DFT results

At the DFT-PBEsol level, a (10-11) slab of ilmenite-type zinc tin trioxide (thickness t = 17.5 Å) shows an ionization energy of 6.8 eV. At the HSEsol level, a (100) slab of tetragonal CaLa2ThN4 [I4/mmm, tetragonal] (thickness t = 10.2 Å) shows an ionization energy of 3.2 eV. At the GAM level, a two-dimensional crystal of ordered NiSe0.5S1.5 shows an ionization energy of 5.4 eV. According to DFT-HSE06, the (001) surface of TaTi2O6 [P42/mnm] (4.5 Å film) has an ionization energy of 4.9 eV. At the HSE12 level, a (11-20) slab of trigonal ordered Mg0.5Zn0.5S [P3m1, trigonal] (thickness t = 9.7 Å) shows an ionization energy of 7.1 eV. At the HSEsol level, a (110) slab of monoclinic scandium orthoniobate [C2/c, monoclinic] (thickness t = 9.0 Å) shows an ionization energy of 7.0 eV. At the SCAN+rVV10 level, the (11-20) surface of KNaCu2Te2 [P-3m1] (8.8 Å film) shows an ionization energy of 4.3 eV. According to DFT-HSE06, the (100) surface of Rb2PdH4 [I4/mmm] (15.0 Å film) has an ionization energy of 5.4 eV.